r2SCAN predicts that α-diiron trioxide (#167) (under +1.12% shear between [11-20] and [0001]) has a magnetic moment of 2.00 μB per atom. Experiment gives unstrained Fe2O3 (α (hematite), R-3c) a saturation moment per atom of 0.002 μB (in a saturating field, along perpendicular to [111], weak ferromagnetic moment of canted antiferromagnet).